Computed values

Within SevenNet-l3i5 (machine-learned potential), the (10-10) facet of Al2InScO6 (P-3m1) (t_film = 5.6 Å) is found to have a surface formation energy of 0.85 J/m².

A P_S center (next to 3 Mo) in MoSnS4 (P-6m2) (site fraction 1/16) was studied in MS2 (remark: doubtful: it includes the strain energy of another functional's geometry), where its substitution energy equals 1.58 eV.